First-principles data

1. La2NiGe6 [Cmce]: DFT (r2SCAN) volume 20.9 Å³ per atom
2. Sc3TiRh4AsTe3 [P-42m]: r2SCAN+rVV10 volume 19.5 Å³ per atom
3. WAlP2S [P-3m1]: rev-vdW-DF2 volume 18.3 Å³ per atom
4. MgHf2N3 [P63/mmc]: DFT (r2SCAN) volume 11.5 Å³ per atom
5. TmCuZnS3 [P-1]: r2SCAN+rVV10 volume 19.9 Å³ per atom
6. Ba6CoSc2Ta3O18 [P-3m1]: r2SCAN+rVV10 volume 13.4 Å³ per atom
7. BeGa2SnN4 [I-42m]: r2SCAN+rVV10 volume 11.1 Å³ per atom
8. LiIn2GeAs [R3m]: r2SCAN+rVV10 volume 23.8 Å³ per atom